crystal  space group  system  theory  remark  result
SiH₃SiH₂ adsorbate on Ir(111) precovered with acetylacetonate (acac) at an areal density of 3.1 nm⁻²  -  1.61 nm² cell, acac: acetylacetonate  RPBE//rev-vdW-DF2  the same calculation in rev-vdW-DF2 missed its lab check on clean surfaces; the layer rearranges into a higher form than its reference, and a lower one may exist; the layer has a lower arrangement that the search missed; the search may have missed a lower arrangement of the layer  formation energy with SiH₄(g) and H₂(g) as reference states 0.50 eV
cubic indium oxide  -  vacancy on the O sublattice (V_{O}), charge +1, spin 1/2, about C1 symmetry, nucleus: In with 6 O at 2.13 to 2.22 Å, 6.74 Å from the atom with the most spin  HSE  probably depends on the cell's size; the isotropic part lacks core polarization  A_iso(¹¹⁵In) 168 MHz; ¹¹⁵In dipolar hyperfine coupling T (A∥ = A_iso + 2T) 1.85 MHz
BHOC(CH₃)(CHC(CH₃)(O))(ads) on Cu(111)  -  -  rev-vdW-DF2  some starts fell apart, so it may be short-lived  shortest adsorbate-to-substrate B–Cu bond distance 2.11 Å; shortest adsorbate-to-substrate H–Cu bond distance 1.81 Å; d(B–H) in the adsorbate 1.27 Å; d(B–O) in the adsorbate 1.40 Å; d_max(O-C) within the adsorbate 1.36 Å; longest intra-adsorbate C-C bond length 1.51 Å
aqueous oxidation of the Si-Si bond of Si(OH)3-SiH3 (a cluster model of silicon) by peracetic acid with HF  -  3 additional explicit water molecules, 1 M preassociated etchant, stepwise oxidation  LC-ωPBE-D3(BJ)/SMD//B3LYP-D4  this method missed its lab check  activation free energy at 25 °C (largest rise from the reactants or any earlier minimum) 93.3 kJ mol⁻¹; log10 of the reaction rate per bond in 1/s from the Eyring equation at 25 °C with the preassociated etchant complex at 1 M -3.5
gaseous Co(acac)2⁻  -  triplet, anion of: bis(acetylacetonato)cobalt  r²SCAN-D4//ωB97X-D3(BJ)  the singlet is spin-contaminated, so the true gap may differ much; a ground state's spin is unsure  relative electronic energy of the singlet (triplet = 0) -0.01 eV
NiSi (nickel monosilicide)  Pnma, no. 62  self-supporting film (orientation (010), thickness 1.34 nm), [001] transport, 8 ML slab, 300 K  RPBE on rescaled r²SCAN geometries  not checked against measurements  conductance per unit width in the ballistic limit (Fermi energy shifted by -0.2 eV) 6.55 G₀/nm; conductance per unit width in the ballistic limit (Fermi energy shifted by -0.1 eV) 7.52 G₀/nm; conductance per unit width in the ballistic limit (Fermi energy shifted by +0.1 eV) 7.66 G₀/nm; conductance per unit width in the ballistic limit (Fermi energy shifted by +0.2 eV) 7.33 G₀/nm
the gas-phase reaction GaMe3 + HF → GaMe2F + CH4  -  -  r²SCAN-D4//PBE0-D3(BJ)  not checked against measurements; the barrier from the reactants' complex may be much higher  H_TS − ΣH(separated reactants) at 298 K, one step -6.6 kJ mol⁻¹
methylated amorphous SiO₂ with 2.8 Si-CH₃/nm² and 1.4 OH/nm² (model of SiOCH)  -  reaction WF6 → WF5* + F* (opening one of the surface's Si-O bonds), cell footprint 1.45 nm², gas pressure set to 10 Pa  transition-state theory on ωB97M-V//r²SCAN+rVV10  r2SCAN+rVV10 missed its lab check on sticking probabilities; one patch of a glass that a learned potential made; the slab may have a lower form; with estimated vibrations  log10(k/s⁻¹) from the adsorbed state at 250 °C 2.1
gaseous NbO2⁻  -  singlet, anion of: niobium dioxide  r²SCAN-D4//ωB97X-D3(BJ)  -  S–T gap E_triplet − E_singlet (without ZPVE) 0.14 eV
clean CoSi₂(111) surface with Si–Co–Si trilayer termination  -  C atom (bonded to 3 C and N) of intact adsorbed tBuNH2, at a coverage of 0.91/nm²  r²SCAN on r²SCAN+rVV10 geometries  -  net Bader charge of the carbon atom in the ground state 0.33 e; Q_Bader of C (final state, incl. core-hole charge) -0.74 e; gain in QTAIM electron population of the adsorbate due to the core hole (exaggerates the charge transfer) 0.34
bare Mo(110) following hydrogen adsorption, 28.6 × 10¹⁴ cm⁻² H added  -  reaction 1/2 H2(g) → H(surface), lateral cell area of 0.84 nm²  RPBE//r²SCAN+rVV10  r2SCAN+rVV10 missed its lab check; a rebuilt layer, which a real surface needn't reach  ΔE_r averaged over coverage from 0 to this value -0.15 eV; mean energy of reaction for raising the coverage from 21.5 per nm² to this value 0.36 eV
ZnTe (zinc telluride)  -  H-N pair (Hᵢ–N_{Te}), charge 0, C3v symmetry, local vibrational mode: the highest of 5, mainly a stretch of N-H  r²SCAN  -  kinetic energy distribution (KED) fraction for the H atom in the defect 0.94; kinetic energy distribution (KED) fraction for the N atom in the defect 0.07; angular deviation from ⟨111⟩ of the motion of the hydrogen atom in the defect 0 deg
gas-phase dissociation Ru(MeCp)(dmpd) → Ru(MeCp) + dmpd  -  dmpd: 2,4-dimethylpentadienyl  ωB97M-V//ωB97X-D3(BJ)  not checked against measurements  BDE at 0 K 5.13 eV
ZnO (zinc oxide)  -  vacancy-Li pair (V_{O}–Li_{Zn}), ground-state configuration in each charge state  HSE  not checked against measurements  ΔE_f (q = -1, E_F = E_VBM) at a hydrostatic volume change ΔV/V_0 = -1.5% -140 meV; ΔE_f (q = -1, E_F = E_VBM) at a hydrostatic volume change ΔV/V_0 = +1.5% 118 meV; ΔE_form (-2% biaxial strain, (001) plane, q = -1, E_F at VBM) -197 meV; change in defect formation energy at -1% strain under uniaxial stress along [100] for charge state -1, most favorable orientation, Fermi level at the VBM -66 meV; change in defect formation energy at +1% strain under uniaxial stress along [100] for charge state -1, most favorable orientation, Fermi level at the VBM -6 meV
the reaction SiCl4* → SiCl3* + Cl* on W(110)  -  -  rev-vdW-DF2  the saddle is mainly another motion than the bond's breaking  stretched Si-Cl bond length in the TS geometry (bond breaking) 2.08 Å; magnitude of the TS imaginary frequency with the slab atoms held fixed 128 cm^-1; net adsorbate charge at the transition state from Bader analysis -0.26 e; E_ZPE(TS) − E_ZPE(IS) -0.01 eV
wurtzite AlN  P63mc  Ta on Al's site, charge +2, no free-carrier scattering, averaged over directions  r²SCAN + T-matrix and Boltzmann transport  this method missed its lab check on dopants that give free carriers; the defect's scattering is probably a little low  defect concentration for a 10% reduction in lattice thermal conductivity at 300 K 1.5e+18 cm^-3; defect concentration for a 50% reduction in lattice thermal conductivity at 300 K 3.1e+19 cm^-3